r²SCAN run on Hf₂Cu₂GeSiBiSb (No. 24) finished: density = 10.08 g/cm³, mean distance to the nearest neighbour = 2.696 Å, lattice constant a = 5.402 Å, lattice constant b = 5.414 Å, lattice constant c = 20.62 Å, mean distance from Sb to its 8 nearest neighbours = 2.809 Å
vdW-DF3-opt1 run on Ba2Pt3CuGe4 (C222) finished: density of states within about 0.4 eV of the Fermi level = 0.520 states/eV per atom
SevenNet-0 (machine-learned potential) run on Ni₅Sc₄Ca (No. 123), (110) slab, 9.0 Å slab finished: surface energy = 0.91 J/m2
MACE-MPA-0 (machine-learned potential) run on SnTiZr₂O₈ (No. 51) (remark: doubtful: the cell and its end members may not have kept one structure) finished: energy of mixing from ZrTiO4 and ZrSnO4 in the Pmma structure = -2.669 meV/atom
PBEsol run on PtNi₃Fe₃ (No. 107) finished: lattice constant a = 2.886 Å, lattice constant c = 19.48 Å, density = 11.03 g/cm³, mean distance to the nearest neighbour = 2.430 Å, mean distance from Ni to its 8 nearest neighbours = 2.445 Å
r²SCAN run on Zn₃Au₄Ti (No. 65) finished: density of states within about 0.4 eV of the Fermi level = 0.476 states/eV per atom
vdW-DF-cx run on ordered Cd₀.₂Zn₀.₈Te (No. 8), (010) slab, 6.5 Å slab finished: ionization potential = 5.31 eV
BEEF-vdW run on CuIr₂Sr₂Si₃ (No. 38), (010) slab, 10.5 Å slab (remark: doubtful: it includes the strain energy of another functional's geometry) finished: surface energy = 1.25 J/m2
HSE06 run on Pd₅ScAs (No. 123), gallium incorporated on the arsenic sublattice, 1-in-4 replacement finished: substitution energy = -0.44 eV
PBEsol+DMFT run on MnW₂Ti (No. 216) finished: largest lasting moment of a d shell in the paramagnet = 0.327 μB, largest instantaneous moment of a d shell = 2.031 μB, mass enhancement of the quasiparticles = 1.229
r²SCAN run on ordered Hf₀.₅Zr₀.₅Ag (No. 99), (110) slab, 9.7 Å slab finished: work function = 4.23 eV
PBEsol run on Co₂Sc₅ (No. 15), (001) slab, 9.5 Å slab finished: work function = 3.44 eV
r²SCAN run on HgCu₂GeSe₂Te₂ (No. 5), chlorine incorporated on the tellurium sublattice, 1-in-8 replacement finished: density of states within about 0.4 eV of the Fermi level = 0.300 states/eV per atom
r²SCAN run on AgAuCa₆ (No. 139) finished: volume = 33.0 Å³/atom
HISS run on CrSr₂N₃ (No. 2), (001) slab, 12.1 Å slab finished: electron affinity = 1.51 eV
PBEsol run on L12 Al₃Ti (No. 221), (111) slab, 6.8 Å slab finished: surface energy = 1.25 J/m2
LDA (VWN) run on AuScY₂ (No. 44), (010) slab, 12.7 Å slab (remark: doubtful: it includes the strain energy of another functional's geometry) finished: surface energy = 1.14 J/m2
r²SCAN run on Zr₄CSb₂As (No. 164), (11-20) slab, 3.6 Å slab finished: calculated band gap = 0.00 eV
WC run on SrGa2B2O7 (Cmcm), N substituting for O (site 4 of 4), 7.14% N finished: net spin moment of the cell = 1 μB, largest spin moment on one atom = 0.277 μB
HISS run on VBr2I (Cmcm), S substituting for Br, 1 in 16 finished: net spin moment of the cell = 15 μB, largest spin moment on one atom = 1.940 μB
HSE06 run on SnSb₂Te₄ (No. 166), gold incorporated on the tin sublattice, 1-in-4 replacement (remark: doubtful: it includes the strain energy of another functional's geometry) finished: substitution energy = 1.07 eV
BEEF-vdW run on Sr2Mg4SnGe3 (P-4m2), neutral Ge vacancy (5-fold site), 30-atom cell, from the pure elements (remark: doubtful: it includes the strain energy of another functional's geometry) finished: formation energy = 1.98 eV
HSE06 run on ordered Sn₀.₅Ge₀.₁₈₇₅Si₀.₃₁₂₅ (No. 6), bismuth incorporated on the tin sublattice (site 7 of 8), 1-in-16 replacement finished: density of states within about 0.4 eV of the Fermi level = 0.136 states/eV per atom
LDA run on Sc₃Se₂S (No. 71), (100) slab, 5.6 Å slab finished: work function = 3.37 eV
r2SCAN+SOC run on NbMoPt14 (P4/mmm), neutral Pt vacancy (site 1 of 5), 32-atom cell, from the pure elements (remark: doubtful: it includes the strain energy of another functional's geometry) finished: formation energy = 0.88 eV
PBEsol+D3(BJ) run on Ga6PAs5 (C2), (100) surface, 11.9 Å film finished: ionization potential = 4.99 eV
optPBE-vdW run on Al₂Rh₃W (No. 123) finished: density of states within about 0.4 eV of the Fermi level = 0.415 states/eV per atom
LDA run on PtCaH₄ (No. 71), (100) slab, 5.8 Å slab finished: ionization potential = 5.21 eV
HSE06 run on Ca3MgIn4 (P4/mmm), (110) surface, 7.9 Å film (remark: doubtful: it includes the strain energy of another functional's geometry) finished: surface energy = 0.61 J/m2
r²SCAN run on Ga2AlNP2 (I-4m2), (100) surface, 7.3 Å film finished: electron affinity = 4.35 eV
HSE06 run on Al₇Ag₅Y (No. 5), gallium incorporated on the aluminum sublattice (next to 6 Ag, 7 Al and 1 Y), 1-in-14 replacement finished: substitution energy = -0.02 eV
r²SCAN run on Ga₂Ni₂LaMg (No. 164) finished: density of states within about 0.2 eV of the Fermi level = 0.569 states/eV per atom